Calculated properties

Formula  Case  Functional  Remark  ΔG(lower → upper point) at T = 25 °C using the barrier-determining pair from ωB97M-V [kJ/mol]
aqueous cleavage of the In-O bond of In(OH)2(H2O)-OSn(OH)3 (a cluster model of an oxide of In, Ga, Zn or Sn, such as IGZO or ITO) by HCl  3 additional explicit water molecules, 1 M preassociated etchant, incoming ligand binds to the metal first  B3LYP-D4/C-PCM  this method missed its lab check; the metal has fewer neighbors than in many solids, so may react far more easily than its film; the metal may hold too few waters; ωB97M-V's barriers on metals are below measured ones; forms with a further bridge, which can be much lower, were left out  43.6
the aqueous cleavage of the Zr-O bond of ZrF3-OZr(OH)3 (a cluster model of ZrO2) by HF with H3O⁺  3 further explicit waters, etchant at 1 mol/L, its parts already together, a path on which the metal first binds the new group  B3LYP-D4/C-PCM  this method missed its lab check; the metal has fewer neighbors than in many solids, so may react far more easily than its film; the metal may hold too few waters; ωB97M-V's barriers on metals are below measured ones; forms with a further bridge, which can be much lower, were left out  55.2